Computed values

With PBEsol, we obtain for Bi substituting for Pb in AgPb2ClBr4 (C2/m) (1 in 6) a total spin moment per cell of 1 μB and a highest spin moment of any atom of 0.399 μB.
Calculations on neutral boron on the iron site (BFe) (3-fold site) in Fe12B5Si (Immm, no. 71) (36-atom cell, from the pure elements) with SevenNet-l3i5 (machine-learned potential) yield an energy of formation of 1.38 eV.